Calculated properties

Calculations on Co (space group P63/mmc) (in tension along [10-11], other stresses relaxed) with RPBE yield a true tensile stress at 1% strain of 2.36 GPa, a true tensile stress at 2.5% strain of 5.71 GPa, a true tensile stress at 5% strain of 10.8 GPa, a true tensile stress at 6.2% strain of 12.6 GPa, a true tensile stress at 6.6% strain of 12.8 GPa and a true tensile stress at 7.1% strain of 12.7 GPa.
With hybrid DFT (HSE06), we obtain for V_O near the SiO<sub>2</sub>/Si(001) interface, model 3 (2-coordinated site (all Si) in amorphous SiO<sub>2</sub>, 0.4 Å away from interface 1) (remark: one site in one model; shallow levels aren't counted) a stable charge q for E<sub>V</sub> ≤ E<sub>F</sub> ≤ E<sub>C</sub> of Si of 0.00 e.
Calculations on O on C's site next to a vacancy of C in 4H-SiC (space group P63mc) (on the hexagonal site of C and the quasi-cubic site of C, net spin 1 μB at charge +1 and 0 μB at charge 0) with HISS (remark: such values missed their lab check) yield a PL band width W(0 K) for electron capture by the +1 state of 0.43 eV and a full width at half maximum of the emission band at 0 K for hole capture at charge 0 of 0.40 eV.
With DFT (r2SCAN), we obtain for substitutional Ga on the As site near the interface of Al<sub>2</sub>O<sub>3</sub> on In<sub>0.5</sub>Ga<sub>0.5</sub>As(110) (9.1 Å into the In0.5Ga0.5As from interface 2, the lower (110) face of In0.5Ga0.5As against Al2O3, at a site bonded to 2 Ga + 2 In, Fermi level at the VBM of In0.5Ga0.5As, against α-Ga and grey As) (remark: one site in one model; not checked against measurements) an E^f (q = +1) of 2.39 eV, an E^f (q = 0) of 2.20 eV, an E^f (q = -1) of 2.38 eV and an E^f (q = -2) of 2.80 eV.
With RPBE on r2SCAN geometries, we obtain for germanium on the carbon site (GeC) in hexagonal CW (space group P-6m2, hexagonal) (rich limits from the elemental reference phases or the onset of spontaneous vacancy formation, neglecting secondary compound phases) (remark: not checked against measurements) a Ge impurity formation energy in the W-rich limit, referenced to bulk Ge of 4.31 eV and a Ge impurity formation energy in the C-rich limit, referenced to bulk Ge of 4.72 eV.
Calculations on a PKA on the Ga sublattice of cubic GaP (space group F-43m, cubic) (PKA bonded to 4 P, 144-atom supercell, 0 K, recoil along [-1 1 0.2], 43° from the direction to a bonded neighbor, impact parameter 0.5 Å relative to the Ga atom 3.8 Å ahead) with r2SCAN molecular dynamics yield a peak kinetic energy of the most energetic secondary recoil for a primary recoil of 6.91 eV of 1.4 eV, a peak kinetic energy of the most energetic secondary recoil for a primary recoil of 8.29 eV of 1.8 eV, a peak kinetic energy of the most energetic secondary recoil for a primary recoil of 9.95 eV of 2.2 eV, a peak kinetic energy of the most energetic secondary recoil for a primary recoil of 11.9 eV of 2.5 eV, a peak kinetic energy of the most energetic secondary recoil for a primary recoil of 13.1 eV of 1.6 eV and a peak kinetic energy of the most energetic secondary recoil for a primary recoil of 14.3 eV of 1.7 eV.
Calculations on the gas-phase protolysis SiH2I2 + (CH3)2NNH2 → SiH2INHN(CH3)2 + HI with transition-state theory with Eckart tunneling on CCSD(T)//ωB97X-D3(BJ) (remark: the same calculation in ωB97M-V missed its lab check on rates; its basis overbinds saddles with such heavy atoms, so the barrier is probably too low) yield a log₁₀ of the rate coefficient in cm³ molecule⁻¹ s⁻¹ at 100 °C in the high-pressure limit of -16.2, a log₁₀ of the rate coefficient in cm³ molecule⁻¹ s⁻¹ at 200 °C in the high-pressure limit of -16.0, a log₁₀ of the rate coefficient in cm³ molecule⁻¹ s⁻¹ at 300 °C in the high-pressure limit of -15.8 and a log₁₀ of the rate coefficient in cm³ molecule⁻¹ s⁻¹ at 400 °C in the high-pressure limit of -15.7.
Calculations on the reaction MoF5* + H* → MoF4* + HF* on Mo/N-terminated β-Mo2N(001) with harmonic transition-state theory on rev-vdW-DF2 (remark: this method missed its lab check on barriers; the path's real top is probably higher; only an estimate, as no saddle converged) yield a log10(k<sub>f</sub>/s⁻¹) at 200 °C, per site at unit coverages of -4.0, a log10(k<sub>f</sub>/s⁻¹) at 300 °C, per site at unit coverages of -0.9 and a log10(k<sub>f</sub>/s⁻¹) at 400 °C, per site at unit coverages of 1.3.
With DFT (r2SCAN), we obtain for an In atom (bonded to 6 O; 3.87 Å from the defect) at an O vacancy holding one H (charge -1; as H on metal; the missing O was bonded to 4 In; nearest metals In at 1.8 Å, In at 2.1 Å, In at 2.5 Å, In at 2.5 Å and Ga at 3.4 Å) in amorphous indium gallium zinc oxide with an atomic ratio of In:Ga:Zn = 4:1:1 (remark: not checked against measurements; a learned potential made the glass; it may ionize in a larger cell; metals trap two of the electrons, and in HSE06 such forms are almost never as stable as charge +1; without the cell's charged background, about 0.2 eV higher per unit of positive charge; with the core hole its sign may differ) an In 1s binding energy shift in the initial-state approximation, relative to the In mean in the pristine film of -0.14 eV and an initial-state contribution to the In 1s binding energy shift, referenced to the same atom with no defect present of -0.01 eV.
With harmonic transition-state theory on r2SCAN+rVV10//rev-vdW-DF2, we obtain for the reaction Ru(tmm)(CO)3* → Ru(tmm)(CO)2* + CO* on Ru(10-15) precovered with 8.9 NH per nm² (1.69 nm² cell, tmm: trimethylenemethane) (remark: the same calculation in rev-vdW-DF2 missed its lab check on clean surfaces' barriers; may be too fast, as any rise to the separated fragments isn't counted) a log10(k<sub>f</sub>/s⁻¹) at 200 °C of 11.8, a log10(k<sub>f</sub>/s⁻¹) at 300 °C of 12.0, a log10(k<sub>f</sub>/s⁻¹) at 400 °C of 12.1 and a log10(reaction probability per collision from the gas) at 300 °C, site blocking by the layer ignored of 0.0.
Calculations on the reaction WOF4* + Si* → WOF3* + SiF* on Si-terminated tetragonal WSi2(112) precovered with 12.9 O per nm² (1.24 nm² cell) with rev-vdW-DF2 (remark: this method missed its lab check on clean surfaces' barriers; the surface itself rearranges; it may split as it lands; the layer rearranges into a higher form than its reference, and a lower one may exist; the barrier may be too high, as the path starts above the reactants' lowest state; may include a further rebuilding of the surface) yield a barrier height from the separately adsorbed reactants of 2.65 eV.
Calculations on a Zn atom (bonded to 4 O at 1.89 to 2.10 Å) in amorphous indium zinc oxide with an atomic In:Zn ratio of 1:3 (quenched, defect-free, sample ID 6) with DFT (r2SCAN) (remark: such values missed their lab check; a learned potential made the glass) yield a ⁶⁷Zn quadrupole coupling constant (C_Q) of -27.6 MHz and an electric field gradient asymmetry parameter of 0.86.
With r2SCAN+rVV10, we obtain for cation–anion co-doped tetragonal ZrO<sub>2</sub> (P42/nmc) with Al on 6.25% of cation sites and Cl on 3.12% of anion sites (fully relaxed, single Zr<sub>30</sub>Al<sub>2</sub>O<sub>62</sub>Cl<sub>2</sub> SQS) a cell volume divided by the number of cation sites of 34.14 Å³.
Calculations on the bcc Mo Σ11 (113)[1-10] symmetric tilt grain boundary containing In (one impurity atom per 0.99 nm²) with DFT (PBEsol) (remark: the same calculation in r2SCAN missed its lab check) yield a minimum segregation energy over all sites, relative to a substitutional site in bulk Mo (negative if bound) of -1.48 eV.
With harmonic transition-state theory on RPBE//rev-vdW-DF2, we obtain for Ti(CH<sub>3</sub>)Cl<sub>3</sub>* splitting into TiCl<sub>3</sub>* and CH<sub>3</sub>* on the (111) facet of C54-TiSi<sub>2</sub>, Si-terminated, with 3.7 N(CH<sub>3</sub>)<sub>2</sub> per nm² preadsorbed (1.36 nm² surface supercell) (remark: the barrier may be far too high, as the path may not begin at the reactant's lowest pose; may be too fast, as any rise to the separated fragments isn't counted) a log10(k<sub>f</sub>/s⁻¹) at 200 °C of 0.7, a log10(k<sub>f</sub>/s⁻¹) at 300 °C of 2.7 and a log10(k<sub>f</sub>/s⁻¹) at 400 °C of 4.0.
Calculations on the scission by aqueous OH⁻ of the Ti–N bond in a TiF<sub>3</sub>-NHTi(OH)<sub>3</sub> cluster modeling the oxidized surface of titanium nitride (microsolvated by 3 additional H2O, c(etchant) = 1 mol/L, bond hydrolysis) with LC-ωPBE-D3(BJ)/SMD//B3LYP-D4 (remark: this method missed its lab check; rough, as its top isn't a saddle; the metal has fewer neighbors than in many solids, so may react far more easily than its film; the metal may hold too few waters; ωB97M-V's barriers on metals are below measured ones; forms with a further bridge, which can be much lower, were left out) yield an overall free-energy barrier ΔG‡ (25 °C, largest climb from the reactants or any earlier minimum) of 25.9 kJ/mol and a per-bond log10 TST rate (rate in s⁻¹) for 1 M etchant at T = 25 °C of 8.3.
Calculations on a Mo atom (bonded to 4 Ta of the surface) of reacted MoCl5 (split into Mo (on Ta) and 5 × Cl (on Ta)) on bare Ta(110) (coverage 0.81 per nm²) with PBEsol ΔSCF on r2SCAN+rVV10 geometries (remark: its lab check passed, but had no case like this; its calibration, in a metal, may not carry over; other products may be lower; less sure for a transition metal in a compound) yield a binding energy of the Mo 3d5/2 photoemission line (zero at the Fermi level, calibrated using one measured line) of 226.75 eV.
Calculations on the product complex for the gas-phase protonolysis reaction InF<sub>2</sub>I + HI → InFI<sub>2</sub> + HF (total electron spin 0) with ωB97X-D3(BJ) yield a r_In–F (bond cleaved in the reaction) of 2.35 Å, a Mayer bond order of the In–F bond broken in the reaction of 0.27, a r_H–I (bond cleaved in the reaction) of 4.07 Å, a Mayer bond order of the H–I bond broken in the reaction of 0.00, an In–I distance (bond formed in the reaction) of 2.58 Å and a Mayer bond order for the indium–iodine bond established in the course of the reaction of 1.13.
Calculations on a complex of beryllium at a substitutional site and aluminum at a substitutional site (BeC–AlC) in cubic C (space group Fd-3m, cubic) (charge +1, spin 1, about C3v symmetry, nucleus: C with 4 C at 1.53 to 1.54 Å, 2.42 Å from the atom with the most spin, mean of 6 alike) with r2SCAN on HSE06 geometries yield a net spin within the atom's Voronoi cell of 0.032 electrons.
With DFT (r2SCAN), we obtain for an O atom (neighbours Ga at 1.84 Å (which has 3 O), Ga at 1.88 Å (4 O), Zn at 2.01 Å (3 O); 2.56 Å from the defect) at an O vacancy holding one H (charge 0; as H on metal; the missing O was bonded to 2 Ga and 2 Zn; nearest metals Zn at 1.8 Å, Ga at 2.1 Å, Zn at 2.6 Å, Ga at 2.8 Å and Zn at 3.1 Å) in amorphous Ga-Zn oxide (Ga:Zn = 1:1) (remark: not checked against measurements; a learned potential made the glass; it may ionize in a larger cell; this form is never the stable one in HSE06) an A<sub>iso</sub>(¹⁷O) of -72.3 MHz, a ¹⁷O hyperfine tensor eigenvalue closest to zero of -63.5 MHz, an intermediate-magnitude ¹⁷O A-tensor principal component of -64.0 MHz and a principal ¹⁷O hyperfine coupling constant of largest magnitude of -89.3 MHz.
Calculations on an intermediate of the gas-phase protolysis ScCp3 + N2H4 → Sc(NH2NH)Cp2 + CpH (singlet PES, new Sc–N bond alongside the initial H–N bond, without any other reacting bonds) with PW6B95-D3(BJ)//ωB97X-D3(BJ) (remark: not checked against measurements) yield an enthalpy relative to the separated reactants at 298 K of -12.5 kJ/mol.
Calculations on the reaction Ir(EtCp)(chd)* + O* → Ir(cyclo[CH2CHCHCHCHCH])(EtCp)* + OH* on Ir(100) (chd: 1,3-cyclohexadiene) with rev-vdW-DF2 (remark: this method puts whole depositions too far uphill; an adsorbed state has a lower form, perhaps behind a barrier; an adsorbate's ring lies on the surface, and has nearly left its metal) yield a reaction energy at infinite separation of the adsorbed species of -3.98 eV.
With LAK with a full core hole on r2SCAN geometries, we obtain for an O atom (neighbours Ga at 1.84 Å (which has 3 O), Ga at 1.86 Å (4 O), Zn at 1.87 Å (4 O); 2.96 Å from the defect) at an O vacancy (charge 0; the missing O was bonded to 3 Ga; nearest metals Ga at 1.5 Å, Ga at 1.6 Å, Ga at 2.2 Å, Ga at 3.4 Å and Ga at 3.7 Å) in amorphous gallium zinc oxide with an atomic Ga:Zn ratio of 5:1 (remark: such values missed their lab check; a learned potential made the glass) a shift in the O K-edge absorption threshold with respect to the same atom without the defect of -0.12 eV and a ΔE<sub>centroid</sub> (O K-edge XAS, relative to the same atom without the defect) of -0.15 eV.
Calculations on the C_O substitutional defect near the amorphous SiO<sub>2</sub>–amorphous InGaZnO<sub>4</sub> interface, model 2 (3.7 Å deep in a-InGaZnO<sub>4</sub>, measured from interface 1) with TASK (remark: one site in one model; shallow levels aren't counted; includes a wider rearrangement of the stack) yield an equilibrium charge state for E<sub>F</sub> = E<sub>VBM</sub> of a-InGaZnO<sub>4</sub> of 6 e and a stable charge state at the CBM of amorphous InGaZnO<sub>4</sub> of 4 e.
Calculations on a surface Hf atom (bonded to 5 O and N, and to Cl of the adsorbate; 1.2 Å below the adsorbate-free surface's top heavy atom) beside intact adsorbed BCl3 on monoclinic HfO<sub>2</sub>(001) after amination, with bridge-bonded NH<sub>2</sub> at 3.8 nm⁻² and bridge-bonded OH at 3.8 nm⁻² (θ = 0.95 nm⁻²) with HSE06 ΔSCF on r2SCAN+rVV10 geometries (remark: its lab check passed, but had no case like this; the surface is metastable, as it has a lower form; less sure for a transition metal in a compound) yield a Hf 4f7/2 binding energy shift relative to the substrate peak of 0.29 eV.
Calculations on an O atom (bonded to 4 In; 3.39 Å from the defect) at an O vacancy holding one H (charge +1; as H on metal; the missing O was bonded to 1 In, 2 Ga and 1 Zn; nearest metals Ga at 1.8 Å, Zn at 1.8 Å, In at 2.2 Å, Ga at 2.9 Å and In at 3.7 Å) in amorphous In-Ga-Zn oxide (In:Ga:Zn = 2:1:1) with HSE06 on r2SCAN geometries (remark: such values missed their lab check; a learned potential made the glass) yield a ¹⁷O quadrupolar coupling constant C_Q of 3.00 MHz.
With HSE06 ΔSCF on r2SCAN+rVV10 geometries, we obtain for a C atom (in a molecule with no bond to the surface; bonded to 3 H and N; one of 4 alike) of intact adsorbed Zr(NEtMe)4 on α-cristobalite SiO2(101) with 2.4 OSiMe3 and 2.4 OH per nm² (coverage 0.61 per nm²) (remark: not checked against measurements; one of several forms of this termination) a C 1s core-level binding-energy shift relative to C bonded to 3 H and N in gaseous Zr(NEtMe)4, averaged over 4 such atoms of -0.78 eV.
Calculations on the reaction Ge-Ge + H2 → Ge-H + H-Ge of one molecule with one Ge-Ge bond in GeSe (amorphous) (at one 2.5 Å bond picked for a low product, with the attacked Ge bonded to 3 Se and 1 Ge, and the leaving Ge to 4 Ge at angles of 82°, 107° and 112° to the bond, in the product) with r2SCAN+rVV10 (remark: a learned potential made the glass) yield a Ge(attacked)–Ge(leaving) distance of 3.57 Å, a d(Ge–H) between the attacked atom and the attacking atom from the molecule of 1.54 Å, a distance d(H–H) between the molecule's attacking atom and the atom being transferred of 4.49 Å and a distance d(Ge–H) between the leaving and transferred atoms of 1.55 Å.
Calculations on the bcc W(110) / Mo-terminated A15 Mo3Al(001) junction (listed bottom to top, 14:4 surface-cell match, strain ≤ 2.6%, close-packed rows parallel) with DFT (r2SCAN) (remark: an idealized interface; the two crystals' first layers interlock) yield an interlayer separation at the W/Mo<sub>3</sub>Al interface, W underneath of 0.43 Å.
With DFT (r2SCAN), we obtain for a complex of yttrium on the zirconium site and silicon on the zirconium site (YZr–SiZr) in monoclinic O<sub>2</sub>Zr (space group P2<sub>1</sub>/c, monoclinic) (defect charge of -1) (remark: such values missed their lab check) an initial-state O 1s BE shift vs. pristine bulk (one atom, 4.3 Å from defect center) of -0.26 eV.
Calculations on one impact of a neutral 25 eV Ne atom on single-layer MoS<sub>2</sub> nanosheet (normal incidence (polar angle 0°), impact parameter 0.1 Å to the highest Mo atom and 1.77 Å and 1.80 Å to two top-layer S atoms, slab temperature 0 K, depths below the host's topmost atom, negative above) with r2SCAN molecular dynamics (remark: one trajectory, not a mean) yield a potential energy gain after 0.8 fs of 0.00 eV, a potential energy gain after 5 fs of 0.23 eV, a potential energy gain after 9.3 fs of 1.66 eV, a potential energy gain after 13.8 fs of 6.21 eV, a potential energy gain after 19.2 fs of 13.32 eV and a potential energy gain after 24.5 fs of 18.93 eV.
With ωB97M-V/SMD//B3LYP-D4 with no outer waters, we obtain for aqueous [Sn(H2PO4)2(H2O)] (distorted trigonal pyramidal, singlet, ligand bound by 2 phosphoryl O, protonated at phosphoryl O ×4; ligand, in any protonation state: phosphate) a lowest tin–phosphoryl O Wiberg bond order of 0.47, a highest Wiberg bond order from Sn to the ligand's phosphoryl O of 0.48 and a WBI(Sn–OH₂) of 0.34.